Co (Fm-3m), free-standing 2.2 nm thick (111) film, 11 atomic layers by r2SCAN on rescaled PBEsol geometries => density of states at the Fermi level 0.665 states/(eV atom)
CoAl (Pm-3m, No. 221), isolated 1.2 nm thick (110) slab, slab of 6 atomic layers, ordered H adlayer (8.9 atoms/nm²) on the top surface by DFT-PBEsol => DOS at EF per conductor atom 0.399 states/(eV atom)
Ru (P63/mmc, No. 194), Al randomly substituted for Ru, defect-to-lattice-site ratio 3.1:100 by LDA on PBEsol geometries => density of states at the Fermi level 0.81 states/(eV atom)
Ta2N (P-3m1), randomly placed Cu atoms on Ta sites, 3.0 per 100 lattice sites, or 5% of the Ta sites by LDA on PBEsol geometries => density of states at the Fermi level 0.39 states/(eV atom)
IrAl (Pm-3m), free-standing 1.06 nm thick (110) film, 5 atomic layers, with 7.9 O atoms/nm² adsorbed in an ordered layer on the top face by DFT-r2SCAN => DOS at EF per conductor atom 0.258 states/(eV atom)
NiAl (Pm-3m, No. 221), isolated 0.61 nm thick (110) slab, slab of 3 atomic layers, ordered O adlayer (8.6 atoms/nm²) on the top surface by DFT-r2SCAN => DOS at EF per conductor atom 0.443 states/(eV atom)
MoP (P-6m2), free-standing 3.02 nm thick (0001) film, 19 atomic layers, both faces Mo-terminated by PBEsol + non-self-consistent spin-orbit coupling on rescaled r2SCAN geometries => density of states at the Fermi level 0.538 states/(eV atom)
Pt (Fm-3m), free-standing 1.48 nm diameter [100] nanowire, 45 atoms per repeat by DFT-PBEsol => density of states at the Fermi level 2.46 states/(eV atom)
NbSi2 (P6222, No. 180), Nb randomly substituted for Si, defect-to-lattice-site ratio 12.2:100, corresponding to 18% of the silicon positions by LDA on PBEsol geometries => density of states at the Fermi level 0.48 states/(eV atom)
TiSi2 (Fddd), randomly placed Ge atoms on Si sites, 2.9 per 100 lattice sites, or 4% of the Si sites by LDA on PBEsol geometries => density of states at the Fermi level 0.39 states/(eV atom)
Al (Fm-3m, No. 225), Si randomly substituted for Al, defect-to-lattice-site ratio 5.8:100 by LDA on PBEsol geometries => density of states at the Fermi level 0.41 states/(eV atom)
WC (P-6m2, No. 187), freestanding [0001]-oriented nanowire, 1.33 nm in diameter,, 38-atom W19C19 repeat unit by DFT-r2SCAN (remark: partly reconstructed from the ideal cut; magnetic here, unlike the bulk, perhaps spuriously; functionals differ widely on its moments) => density of states at the Fermi level 0.367 states/(eV atom)
PtSi (Pnma, No. 62), Pt randomly substituted for Si, defect-to-lattice-site ratio 12.0:100, corresponding to 24% of the silicon positions by r2SCAN on PBEsol geometries (remark: the perfect host distorts too; the lattice partly rebuilt itself on relaxing; a cell changed shape, which a film might not allow) => density of states at the Fermi level 0.35 states/(eV atom)
Ir (Fm-3m, No. 225), freestanding [110]-oriented nanowire, 1.24 nm in diameter,, 23-atom repeat unit by PBEsol + non-self-consistent spin-orbit coupling on rescaled r2SCAN geometries (remark: functionals differ widely on its moments; its moments gain little, and may vanish with more k-points) => density of states at the Fermi level 1.49 states/(eV atom)
Ta (Im-3m, No. 229), Si randomly substituted for Ta, defect-to-lattice-site ratio 6.0:100 by LDA on PBEsol geometries => density of states at the Fermi level 1.1 states/(eV atom)
RhAl (Pm-3m, No. 221), freestanding [110]-oriented nanowire, 0.8 nm in diameter,, 16-atom Al8Rh8 repeat unit by DFT-r2SCAN => density of states at the Fermi level 0.315 states/(eV atom)
RhSi (Pnma, No. 62), freestanding [010]-oriented nanowire, 0.58 nm in diameter,, 6-atom Rh3Si3 repeat unit by PBEsol + non-self-consistent spin-orbit coupling on rescaled r2SCAN geometries => density of states at the Fermi level 0.553 states/(eV atom)
Mo3Si (Pm-3n, No. 223), randomly located silicon vacancy defects (V_Si), defect-to-lattice-site ratio 6.2:100, corresponding to 25% of the silicon positions by DFT-PBEsol => density of states at the Fermi level 0.43 states/(eV atom)
MoSi2 (I4/mmm, No. 139), oxygen atoms inserted at random interstitial positions, defect-to-lattice-site ratio 5.8:100 by DFT-PBEsol => density of states at the Fermi level 0.10 states/(eV atom)
Os (P63/mmc, No. 194), freestanding [2-1-10]-oriented nanowire, 1.53 nm in diameter,, 36-atom repeat unit by PBEsol + non-self-consistent spin-orbit coupling on rescaled r2SCAN geometries => density of states at the Fermi level 1.00 states/(eV atom)
W2N (I41/amd), randomly placed W vacancies, 12.0 per 100 lattice sites, or 18% of the W sites by DFT-PBEsol => density of states at the Fermi level 0.43 states/(eV atom)
WSi2 (I4/mmm, No. 139), W randomly substituted for Si, defect-to-lattice-site ratio 5.8:100, corresponding to 9% of the silicon positions by DFT-PBEsol => density of states at the Fermi level 0.25 states/(eV atom)
CoSi2 (Fm-3m), free-standing 1.23 nm thick (111) film, 12 atomic layers, both faces Si-terminated and cut 0.77 Å above the next Co layer by RPBE on rescaled r2SCAN geometries => density of states at the Fermi level 0.641 states/(eV atom)
ZrN (Fm-3m, No. 225), isolated 0.65 nm thick (110) slab, 4-atomic-layer-thick film by DFT-r2SCAN (remark: magnetic here, unlike the bulk, perhaps spuriously; functionals differ widely on its moments) => density of states at the Fermi level 0.438 states/(eV atom)